| Formula | System | Theory | Shortest bond from adsorbate Ga to surface Pt [Å] |
|---|---|---|---|
| TMGa/Pt(111) (clean surface) | coverage 0.94 per nm², reacted: split into GaCH3 (on Pt) and 2 × CH3 (on Pt), 2 Ga-C bonds opened | vdW-DF2 | 2.52 |